Computed values

According to r²SCAN+D3(BJ), the orthorhombic Sr₂Zn₃O₅ (0 1 0) surface in Immm, No. 71 (slab thickness = 8.4 Å) has a theoretical band gap of 1.95 eV.

According to r2SCAN, the triclinic TaW (0 1 0) surface in P1̄, No. 2 (slab thickness = 10.5 Å) has a mean distance to the nearest neighbour of 2.663 Å, a distance between the film's outermost nuclei of 9.124 Å and a shortest distance between two atoms of 2.526 Å.

At the rVV10 level, a sheet of Pt2Se3Te in P2/m (2 layers) shows a work function of 5.10 eV.

At the PET-MAD-S 1.6 (machine-learned potential) level, orthorhombic HfTl₂Ga in Fmmm, No. 69 shows an elastic constant C44 of 26.79 GPa, a Poisson's ratio (Hill average) of 0.304, a longitudinal speed of sound in a polycrystal of 3.087 km/s, a transverse speed of sound in a polycrystal of 1.639 km/s and an elastic Debye temperature of 195.9 K.

According to r²SCAN+rVV10, a vanadium-for-zinc substitution in ZnTe (1 out of 16) has a net spin moment of the cell of 3 μB and a largest spin moment on one atom of 2.664 μB.

At the r²SCAN+rVV10 level, Bi substituting for Ta in Ta2NbMoSe8 in P-6m2 (25% Bi) shows a lattice constant a of 3.445 Å, a lattice constant c of 26.28 Å, a mean distance from the doped site to its 6 nearest neighbours of 2.861 Å and a change in volume per atom of 2.593 %.

At the r2SCAN level, the hexagonal Co₂PdNi (112̄0) surface in P6̄m2, No. 187 (slab thickness = 5.1 Å) shows a magnetic moment of 1.27 μB/atom.

At the PBEsol level, hexagonal Au₂Zn₃Sn₂ in P6₃/mmc, No. 194 shows a density of states within about 0.4 eV of the Fermi level of 0.325 states/eV per atom.

According to PET-MAD-S 1.6 (machine-learned potential), Ag2Cu2Al in P3m1 has an elastic constant C44 of 36.64 GPa and a Poisson's ratio (Hill average) of 0.326.

At the SevenNet-l3i5 (machine-learned potential) level, monoclinic Zr₃Ni₂Si₄ in C2/m, No. 12 (remark: without LO-TO splitting) shows a highest zone-center phonon of 408 cm-1.

At the HSE06 level, S_Cl in tetragonal Rb₂ZrClBr₅ in I4mm, No. 107 (1 out of 4) shows a net spin moment of the cell of 1 μB and a largest spin moment on one atom of 0.608 μB.

According to rVV10, monoclinic TiSnSe₂Te₂ in P2/m, No. 10 has a density of states within about 0.2 eV of the Fermi level of 0.530 states/eV per atom, a shear modulus (Hill average) of 10.96 GPa, a Young's modulus (Hill average) of 29.76 GPa and a Poisson's ratio (Hill average) of 0.357.

At the rev-vdW-DF2 level, MoW3O8F8 in Imm2 shows an electron effective mass of 0.88 m_e.

According to r2SCAN, cubic ScCo₄Au in F4̄3m, No. 216 has a density of states within about 0.4 eV of the Fermi level of 0.974 states/eV per atom, a spin polarisation near the Fermi level of -64.80 % and a largest spin moment on one atom of 1.791 μB.

According to PBEsol, Sr_Ba in cubic Ba₂InTaO₆ in Fm3̄m, No. 225 (1 out of 8) has a substitution energy of 0.27 eV.

At the PBEsol+DMFT level, neutral V_Co (site 1 of 3) in monoclinic Co₆NiSi₇ in C2/m, No. 12 (simulation box of 28 atoms) shows a largest lasting moment of a d shell in the paramagnet of 0.306 μB and a largest instantaneous moment of a d shell of 1.319 μB.

At the r2SCAN level, In_Ca in cubic CaAgRhH₆ in F4̄3m, No. 216 (1 out of 8) shows a lattice constant a of 7.036 Å, a mean distance from the doped site to its 12 nearest neighbours of 2.510 Å and a change in volume per atom of 1.043 %.

According to HSE06, monoclinic Ba₃In₂Bi₄ in C2/m, No. 12 has a density of states within about 0.4 eV of the Fermi level of 0.172 states/eV per atom.

At the LDA level, neutral V_Cs in monoclinic CsCuCdSe₂ in C2/m, No. 12 (simulation box of 30 atoms) shows a theoretical widest gap near the Fermi level of 1.411 eV and a theoretical gap between filled and empty levels of 0.000 eV.

According to r2SCAN, the (10-10) surface of Y6RuSb2 in P-62m (7.0 Å film) has a density of states within about 0.2 eV of the Fermi level of 1.094 states/eV per atom.

At the r2SCAN level, Sn_Sc in monoclinic YScAl₂N₄ in P2/m, No. 10 (1 out of 4) shows a substitution energy of 5.87 eV.

At the PBEsol level, the (100) surface of SrCo2Ga2 in I4/mmm (8.3 Å film) (remark: doubtful) shows a density of states within about 0.2 eV of the Fermi level of 1.089 states/eV per atom and a spin polarisation near the Fermi level of -41.22 %.

According to MACE-MPA-0 (machine-learned potential), Zn_Al (site 2 of 5) in monoclinic In₃Al₅PAs₇ in Cm, No. 8 (1 out of 15) has a substitution energy of 0.68 eV.

At the HSE06 level, the (0001) surface of Au2Sn3 in P63/mmc (13.1 Å film) (remark: doubtful) shows a work function of 4.11 eV.